{"compound": "low-density amorphous structure of InGaZnO4 at 4.75 grams per cubic centimetre", "system": "O atom (bonded to 2 In and 2 Zn at 2.00 to 2.15 Å), no defects, quench #6", "method": "HSE06 on r²SCAN geometries", "remark": "such values missed their lab check; a learned potential made the glass", "quadrupole coupling C_Q of ¹⁷O [MHz]": -2.87}